MVS gives SnRaCl6 [R-3] an electron effective mass m* of 0.79 m₀.
HSE06 hybrid DFT gives CuYOTe [P4/nmm] (external pressure of 5 GPa) a lowest zone-centre optic mode frequency (negative when imaginary) of 72.87 cm^-1.